When the gas-phase InF3 + AlH3 ligand-exchange product complex before dissociation into InHF2 and AlH2F (singlet spin state) is calculated with ωB97X-D3(BJ), the In-F distance (bond that the reaction breaks) is 3.77 Å, the In-F Mayer bond order (bond that the reaction breaks) is 0.00, the Al-H distance (bond that the reaction breaks) is 4.09 Å, the Al-H Mayer bond order (bond that the reaction breaks) is 0.00, the In-H distance (bond that the reaction forms) is 1.68 Å and the In-H Mayer bond order (bond that the reaction forms) is 0.97. When the gas-phase dissociative electron attachment e⁻ + SbCl2(SMe) → SbCl2 + SMe⁻ is calculated with PBE0-D3(BJ)//ωB97X-D3(BJ) (remark: not checked against measurements), the thermochemical threshold energy at 0 K is 0.82 eV.